First-principles data

tetragonal FeTe (space group P4/nmm), sheet, 1 layer by rev-vdW-DF2 -> average nearest-neighbor distance 2.550 angstrom, vertical distance between the top and bottom atoms 3.671 angstrom, lattice parameter a 3.585 angstrom
PdPt, (101) film, about 11 Å thick ({111} on the underlying cubic axes), with Rh for the outermost Pd by DFT-PBE -> average nearest-neighbor distance 2.750 angstrom, vertical distance between the top and bottom atoms 9.105 angstrom, distance from a substituent to the closest unsubstituted atom of the slab 2.725 angstrom
GeP (space group C2/m), 2D sheet, 3-layer slab by PBE+D3(BJ) -> average nearest-neighbor distance 2.363 angstrom, vertical distance between the top and bottom atoms 16.92 angstrom, average interlayer spacing 5.999 angstrom
W, (1 1 0) surface, 6.8-Å-thick slab by DFT-PBE -> average nearest-neighbor distance 2.697 angstrom, separation of the film's two opposite outermost atomic planes 4.356 angstrom, min. internuclear distance 2.697 angstrom
Rb2KCrF6 (space group Fm-3m), (110) surface, 12.7 Å film by DFT-PBE -> average nearest-neighbor distance 2.182 angstrom, separation of the film's two opposite outermost atomic planes 11.71 angstrom, min. internuclear distance 1.894 angstrom
W₂Mo (space group Fmmm), (0 0 1) surface, 6.7-Å-thick slab by DFT-PBE -> average nearest-neighbor distance 2.690 angstrom, separation of the film's two opposite outermost atomic planes 4.342 angstrom, min. internuclear distance 2.690 angstrom
Ta₂NbCo₉ (space group P-3m1), (0001) surface, 12.6-Å-thick slab by DFT-PBE -> average nearest-neighbor distance 2.521 angstrom, separation of the film's two opposite outermost atomic planes 10.38 angstrom, min. internuclear distance 2.493 angstrom
MgHgSe₂ (space group P3m1), (11-20) surface, 6.4-Å-thick slab by DFT (LDA) -> average nearest-neighbor distance 2.527 angstrom, separation of the film's two opposite outermost atomic planes 4.684 angstrom, min. internuclear distance 2.488 angstrom